Simulation summary

iodine monofluoride (No. 15) was studied in r2SCAN, where its net magnetic moment equals 0.0 μB/atom.
Within r2SCAN+U+rVV10, AlMoCl6 (No. 148) is found to have a net magnetic moment of 0.0 μB/atom.